Computed values

| crystal | space group | functional | result |
|---|---|---|---|
| 1T-HfSe<sub>2</sub> | #164 | r²SCAN+rVV10 | effective hole mass parallel to the ab plane 0.70 m_e; m<sub>h</sub>* (∥ c) 0.33 m_e |
| CaLa<sub>2</sub>ZrO<sub>6</sub> | #148 | r²SCAN | effective hole mass parallel to the ab plane 1.9 m_e; m<sub>h</sub>* (∥ c) 2.9 m_e |
| PmPaSe<sub>4</sub> | #12 | r²SCAN+rVV10 | hole mass 8° off [10−1] 0.39 m_e; effective hole mass parallel to b 0.57 m_e; m* of holes at 28° from the normal to (001) 1.6 m_e |
| C15H18O3S | P21 | r²SCAN+rVV10 | m<sub>h</sub>* (2° from a) 2.6 m_e; effective hole mass parallel to b 5.3 m_e; m* of holes at 2° from the normal to (001) 20 m_e |